{"compound": "alpha-Al2O3", "space_group": "R-3c", "system": "Sb on Al's site, charge +1, spin 1/2, about C3 symmetry, nucleus: Al with 6 O at 1.84 to 1.98 Å, 3.25 Å from the atom with the most spin, mean of 3 alike", "method": "DD-PBE0 on HSE06 geometries", "remark": "this charge is never the stable one", "quadrupole coupling eQVzz/h of ²⁷Al [MHz]": 2.59, "net spin on the atom (in its Voronoi cell) [electrons]": 0.000}
{"compound": "wurtzite aluminum nitride", "system": "Cl-on-N substitution, charge -1, spin 1/2, about Cs symmetry, nucleus: Al with 4 N at 1.83 to 1.90 Å, 5.22 Å from the atom with the most spin, mean of 4 alike", "method": "HSE06", "quadrupole coupling eQVzz/h of ²⁷Al [MHz]": -3.75, "field-gradient asymmetry η": 0.41, "net spin on the atom (in its Voronoi cell) [electrons]": 0.005, "net s spin on the atom (in its PAW sphere) [electrons]": 0.002, "net p spin on the atom (in its PAW sphere) [electrons]": 0.002}